Calculated properties

CuMgVO5H in P2_12_12_1, temperature: 300
functional: r²SCAN
remark: without scattering by spins
lattice contribution to the thermal conductivity at 300 K, maximized over direction (Boltzmann equation, r2SCAN functional): 3.99 W/m·K
direction-averaged phonon thermal conductivity of the isotopically pure crystal at 300 K from the Boltzmann transport equation with r2SCAN: 3.42 W/m·K
lattice thermal conductivity κa at 300 K from r2SCAN BTE calculations: 2.96 W/m·K
b-axis κl at T = 300 K obtained by solving the BTE with the r²SCAN functional: 3.22 W/m·K
κL,c(300 K) from DFT (r2SCAN) + phonon BTE: 3.99 W/m·K

La2SiAs in Cmcm
functional: r2SCAN+rVV10
mass density: 5.64 g/cc
E_compound − E_competing phases: 36 meV atom⁻¹
cohesive energy per atom: 5.37 eV/atom
N(EF): 0.45 per eV per atom